DD-PBE0 on HSE06 geometries predicts that N-site Ge in beta-silicon nitride (charge +2, spin 1/2, on the N site with 3 Si at a mean 1.73 Å, about C1 symmetry, nucleus: N with 3 Si at 1.68 to 1.75 Å, 3.24 Å from the atom with the most spin) (remark: this charge is never the stable one) has an isotropic ¹⁴N hyperfine coupling a of 6.13 MHz, an axial ¹⁴N hyperfine coupling b (A∥ = a + 2b) of 2.47 MHz, a quadrupole coupling eQVzz/h of ¹⁴N of -2.01 MHz and a net spin on the atom (in its Voronoi cell) of 0.043 electrons.